First-principles data

argutite (GeO2), osmium substitutional on germanium, charge +1, spin 3/2, about D2h symmetry, nucleus: Ge with 6 O at 1.84 to 1.91 Å, 2.94 Å from the atom with the most spin, mean of 2 alike; HSE06 hybrid DFT (remark: the ground state is unsure; the isotropic part lacks core polarization); ⁷³Ge hyperfine principal value A1 (ordered by increasing magnitude): -10.4 MHz; ⁷³Ge principal hyperfine coupling constant of intermediate magnitude: -10.4 MHz; principal ⁷³Ge HFCC of greatest magnitude: -11.6 MHz
diamond-cubic Ge in #227, vacancy–hydrogen defect pair (Vac(Ge)–H(i)), at the measured lattice, charge -2, spin 1/2, about Cs symmetry, nucleus: Ge with 3 Ge at 2.47 to 2.54 Å and 1 H at 2.64 Å, with the most spin, mean of 2 alike; HSE06 hybrid DFT (remark: probably depends on the cell's size; sensitive to the k-mesh; the isotropic part lacks core polarization); ⁷³Ge hyperfine principal value A1 (ordered by increasing magnitude): -165 MHz; ⁷³Ge principal hyperfine coupling constant of intermediate magnitude: -167 MHz; principal ⁷³Ge HFCC of greatest magnitude: -187 MHz